Computed values

crystal & symmetry & theory & remark & mean atomic volume [A^3/atom] \\
\hline
Ga$_3$Ge$_2$ & P4/mbm, tetragonal & r2SCAN meta-GGA & doubtful & 19.4 \\